Simulation summary

Q: What does PBEsol give for Zn3Cd3S4Se2(100) (C2, No. 5) (18.1 Å film)?
A: The specific surface energy is 0.4 J m-2.

Task: estimate the rev-vdW-DF2 result for Zn3Ir2Ti3(10-10) (P-62m, No. 189) (12.0 Å film) (remark: doubtful: it includes the strain energy of another functional's geometry).
Answer: specific surface energy 2.4 J m-2

Q: What does PBEsol give for Mo2WTa3(100) (Cmmm, No. 65) (11.5 Å film)?
A: The specific surface energy is 2.9 J m-2.

Task: estimate the r2SCAN result for the (100) surface of BaMgCuAs2 (I-4m2) (8.4 Å film).
Answer: specific surface energy 0.8 J m-2

Task: estimate the r2SCAN result for Sc5AsSe5(100) (C2/m, No. 12) (11.4 Å film).
Answer: specific surface energy 1.3 J m-2

Q: What does r2SCAN give for the (010) surface of CsKC2 (Pnma) (5.9 Å film)?
A: The specific surface energy is 0.3 J m-2.

Task: estimate the HSE06 result for Pd5V4(001) (I4/mmm, No. 139) (7.4 Å film) (remark: doubtful: it includes the strain energy of another functional's geometry).
Answer: specific surface energy 1.6 J m-2

Task: estimate the EAM (force field) result for Al3Ti4(0001) (P63/m, No. 176) (4.5 Å film).
Answer: specific surface energy 1.1 J m-2